Calculated properties

## Rh4Bi3Sb (space group Pm)
DFT-r2SCAN results
E_form: -0.26 eV atom⁻¹